orthorhombic BaGa2B2O7 (Cmcm, no. 63) / Boltzmann equation in r2SCAN / share of the lattice thermal conductivity that is tunnelling between modes at 300 K by the Boltzmann equation in r2SCAN 7.55 % / ratio of the best direction's lattice thermal conductivity to the worst's at 300 K by the Boltzmann equation in r2SCAN 1.44 / lattice thermal conductivity in r2SCAN at 300 K in the worst direction 3.32 W/(m K) / mean width of the phonons, as a share of their frequency, at 300 K by the Boltzmann equation in r2SCAN 2.43 % / mean lattice thermal conductivity at 300 K by the Boltzmann equation in r2SCAN 4.11 W/(m K)